{"formula": "InAlNSb", "sg": "Cm", "xc": "rVV10", "lattice constant a [Å]": 17.95, "lattice constant b [Å]": 3.269, "lattice constant c [Å]": 5.886, "density [g/cm³]": 5.430, "mean distance to the nearest neighbour [Å]": 2.198, "β of the conventional cell [°]": 100.6}
{"formula": "NiAs-type TiS", "case": "ε_[11-20] = -1.5%, uniaxial", "xc": "SevenNet-0 (machine-learned potential)", "energy relative to the unstrained cell [meV/atom]": 1.385, "uniaxial stress, positive in tension [GPa]": -2.000}